SrMg7P (#107); GGA-PBEsol; formation energy -0.21 eV per atom
ThGeS (#129); r²SCAN; formation energy -1.57 eV per atom